BHf₂Se (space group R3m, no. 160) | TM | density of states within about 0.2 eV of the Fermi energy 0.403 states/eV per atom | Fermi velocity averaged over the Fermi surface 4.416 10⁵ m/s
CN₂Nb₂Ru₂ (space group Imm2, no. 44) | optB86b-vdW | density of states within about 0.2 eV of the Fermi energy 0.502 states/eV per atom
CaPdAl (space group P4/nmm) | DFT (PBEsol) | density of states within about 0.2 eV of the Fermi energy 0.569 states/eV per atom | orientationally averaged unscreened plasma frequency 5.334 eV | ab-plane unscreened plasma frequency 6.191 eV | bare c-axis plasma frequency ωp,c 2.952 eV | ρ0λ averaged over transport directions 11.66 10⁻¹⁶ Ω m² | ab-plane ρ × λ 8.797 10⁻¹⁶ Ω m²
Ca₂Cu₃Sn (space group R3̄m, no. 166) | SevenNet-l3i5 (machine-learned potential) | C44 20.35 GPa | Hill-averaged Poisson ratio 0.330 | longitudinal sound speed in the polycrystalline material 4.138 km/s | shear sound speed (polycrystalline) 2.084 km/s | Debye temperature (elastic) 258.1 K
Ag₅Cu (space group Pmmm, no. 47) | r2SCAN meta-GGA | cell length a 2.857 Å | length of lattice vector b 3.921 Å | unit-cell parameter c 8.766 Å | crystal density 10.20 g/cm3 | mean nearest-neighbour distance 2.800 Å
Ba₂P (space group I4/mmm, no. 139) | r2SCAN meta-GGA | compression modulus 29 GPa
BaInOSr₂ (space group P4/mmm, no. 123) | revTPSS | enthalpy of formation -1.29 eV atom⁻¹
Ag₂HfMgTe₄ (space group I4̄2m, no. 121) | optB86b-vdW | conduction-band effective mass 0.73 m_0